According to r²SCAN+rVV10, polar orthorhombic (Pca21) Hf0.5Zr0.5O2 with Gd on 6.25% of the cation sites and F on 3.12% of the anion sites (stress-free, one quasi-random Hf15Zr15Gd2O62F2 cell) has an effective coordination number of O of 3.4, a mean bond length of O of 2.143 Å, an effective coordination number of F of 3.0 and a mean bond length of F of 2.210 Å.

At the LAK on r²SCAN geometries level, an In atom (bonded to 6 O; 3.72 Å from the defect) at an O vacancy (charge 0; the missing O was bonded to 4 In; nearest metals In at 1.8 Å, In at 2.0 Å, In at 2.6 Å, In at 3.0 Å and In at 3.7 Å) in non-crystalline In₂O₃ (remark: such values missed their lab check, which had only other elements; a learned potential made the glass; it may ionize in a larger cell) shows a quadrupole coupling C_Q of ¹¹⁵In of 161 MHz.

According to HSE06 on r²SCAN geometries, an O atom (bonded to 1 In, 1 Ga and 1 Zn; 3.73 Å from the defect) at an O vacancy holding one H (charge -1; as H on metal; the missing O was bonded to 3 In and 1 Ga; nearest metals Ga at 2.0 Å, In at 2.2 Å, In at 2.3 Å, In at 2.7 Å and In at 3.0 Å) in a-InGaZnO₄ at a low density of 5.53 g/cm³ (remark: such values missed their lab check; a learned potential made the glass; metals trap two of the electrons, and in HSE06 such forms are almost never as stable as charge +1; the sign means little, as η is near 1) has a quadrupole coupling C_Q of ¹⁷O of 5.50 MHz.

At the r²SCAN + defect scattering theory level, a Cl-on-Al substitution in Al3V (space group I4/mmm, #139) (Wyckoff position 2b (Al), D0_22 phase) (remark: not checked against measurements; only the initial slope, as a whole at.% may add far less; it's magnetic in only some functionals) shows a residual resistivity in the dilute limit (averaged over directions) of 347 μΩ cm per at.%, a residual resistivity in the dilute limit (along a) of 389 μΩ cm per at.% and a residual resistivity in the dilute limit (along c) of 263 μΩ cm per at.%.